When Al4NiCoRu2 (space group I-4m2) is calculated with SevenNet-0 (machine-learned potential), the volume per atom is 13 A^3/atom.

We ran OFR2 on GaCoSrO6 (space group P312) and found that its density of states within about 0.2 eV of the Fermi energy is 0.697 states/eV per atom, its spin polarization near EF is -100 % and its maximum spin magnetic moment on a single atom is 1.244 μ_B.

When cubic perovskite VCaO3 is calculated with optB88-vdW, the density of states within about 0.2 eV of the Fermi energy is 0.325 states/eV per atom, the spin polarization near EF is 13.01 % and the maximum spin magnetic moment on a single atom is 0.308 μ_B.

When CoTe (space group I4/m) is calculated with DFT (PBEsol), the single-crystal elastic constant C33 is 212.9 GPa, the single-crystal elastic constant C44 is 64.44 GPa, the VRH Poisson's ratio is 0.349, the isotropic aggregate VP is 4.308 km/s, the shear sound speed (polycrystalline) is 2.075 km/s and the elastic-constant Debye temperature TD is 262.3 K.

When Ga2NiIr2CrTi2 (space group P-4m2) is calculated with PET-OMat-S (machine-learned potential), the volume per atom is 14 A^3/atom.

We ran DFT-LDA on Fe2NbMg (space group Fm-3m) and found that its ΔHf is 0.0 eV per atom.

We ran DFT (PBEsol) on NiMg2SrF8 (space group P2/m) (magnetic ordering: UUD) and found that its net magnetic moment μ is 0.1 μB per atom.

When Zn3S2Se (space group P6_3mc) is calculated with HSE06 hybrid DFT, the calculated lowest direct band-gap energy E_dir is 2.850 eV.